First-principles data

Compound	Symmetry	Case	Method	Remark	Result
HfMoCr4	No. 216	Na atom occupying a Hf lattice site, site fraction 1/4	DFT-r2SCAN	-	density of states within about 0.4 eV of the Fermi level 0.738 states/eV per atom
(101)-oriented La3Cu2 surface	No. 139	7.1 Å thin film	DFT-r2SCAN	-	mean distance to the nearest neighbour 2.977 Å; distance between the film's outermost nuclei 5.902 Å; shortest distance between two atoms 2.941 Å
Y2CoNiB2N2	No. 115	Mn atom occupying a Co lattice site, site fraction 1/4	DFT-r2SCAN	-	substitution energy 0.68 eV
In6AsSb5	C2	neutral Sb vacancy (site 3 of 5), 36-atom cell, from the pure elements	DFT-r2SCAN	-	defect formation energy 2.49 eV
(110)-oriented Ti2Ag3 surface	No. 129	4.7 Å thin film	DFT-HSE06	-	work function 4.10 eV
(11-20)-oriented KScS2 surface	No. 166	5.7 Å thin film	DFT-r2SCAN	-	electron affinity 2.75 eV
SrAl2TiO6	No. 15	-	rigid-ion Morse (force field)	-	lowest optical phonon at the zone centre (negative if imaginary) -31.22 cm⁻¹
Al2Si2O7	P21/c	-	rigid-ion Morse (force field)	without LO-TO splitting	top optical phonon 1087 cm⁻¹
YSc3Al4O12	No. 6	-	DFT-PBEsol	-	hole mass (harmonic mean over directions) 1.090 m_e; shear modulus (Hill average) 120.3 GPa; Young's modulus (Hill average) 304.2 GPa; highest zone-centre vibration of the computed cell 717.2 cm⁻¹; energy of mixing from ScAlO3 and YAlO3 in the Pnma structure 11.77 meV/atom; Poisson's ratio (Hill average) 0.264
(110)-oriented HfTiTe4 surface	No. 74	11.0 Å thin film	DFT-HSE06	-	ionization potential 5.37 eV
Co3Pt2NiSi3	No. 156	In atom occupying a Si lattice site (next to 7 Co and 1 Pt), site fraction 1/12	DFT-HSE06	-	density of states within about 0.4 eV of the Fermi level 0.322 states/eV per atom
Ti6GeSi2	No. 189	-	SG4	doubtful: it includes the strain energy of another functional's geometry	energy of formation -0.74 eV per atom
CsTiO6I	No. 149	neutral O interstitial, 27-atom supercell, elemental reference states	DFT-r2SCAN	-	defect formation energy 0.93 eV
Ga2Al2N3As	No. 1	S atom occupying an As lattice site (next to 1 Al and 3 Ga), site fraction 1/4	r2SCAN+D3(BJ)-ATM	doubtful: it includes the strain energy of another functional's geometry	substitution energy -1.06 eV
TiSnS4	P21/c	(001) surface, 6.1 Å film	r2SCAN+SOC	doubtful: the cells may differ in a second way, such as a distortion that only some of them made, so their differences needn't come from the stated change	ionization potential 5.66 eV
hafnium pentatelluride (HfTe5)	No. 8	sheet, 2-layer stack	HSE06+D3	-	mean distance to the nearest neighbour 2.886 Å; height between the outermost atoms 11.15 Å; mean spacing of the layers 7.141 Å
CaScAsO	No. 51	neutral As-on-Ca antisite, calculated in a cell of 32 atoms	DFT-HSE06	-	theoretical gap between filled and empty levels 0.000 eV
Pb3SSe2	No. 12	-	TASK	-	theoretical band gap 1.29 eV
Mg4Pt2GaGe	-	(11-20) film, thickness: approx. 11 Å, indexing: ordered cell	DFT-HSE06	doubtful	density of states within about 0.2 eV of the Fermi level 0.306 states/eV per atom
HfZrCS	P-6m2	N substituting for C, 1 in 8	vdW-DF-cx	-	density of states within about 0.4 eV of the Fermi level 0.245 states/eV per atom
KYIn2I6	No. 146	neutral I vacancy defect (4-fold site), calculated in a cell of 30 atoms	r2SCAN+D3(BJ)	-	net spin moment of the cell 1 μB; largest spin moment on one atom 0.304 μB
PtN2	Pa-3	Cr substituting for Pt, 1 in 8	PBEsol+DMFT	-	largest lasting moment of a d shell in the paramagnet 3.104 μB; largest instantaneous moment of a d shell 3.313 μB
RbScTl2Cl6	No. 146	Ni atom occupying a Tl lattice site (site 1 of 2), site fraction 1/6	BLYP	doubtful: it includes the strain energy of another functional's geometry	substitution energy 3.14 eV
(10-11)-oriented Mn3Ge2 surface	No. 166	12.6 Å thin film	DFT-PBEsol	doubtful: the cells may be in different spin or electronic states, so their differences needn't come from the stated change	net moment 0.01 μB per atom